First-principles data

Formula, Symmetry, Theory, Remark, Energy relative to the composition-weighted average of InGa₂Al₃As₆ and InGa₂Al₃P₆ in their P1 forms [meV atom⁻¹]
Al₃Ga₂InAs₃P₃, #1, DFT (r2SCAN), doubtful: it includes the strain energy of another functional's geometry, 7.168